Simulation summary

Tl-1201 (Ba2CuO5Tl), +2% biaxial strain in the (001) plane by DFT (PBE) (remark: doubtful) → electronic DOS in a window of about ±0.2 eV centered on the Fermi energy 0.720 states/eV per atom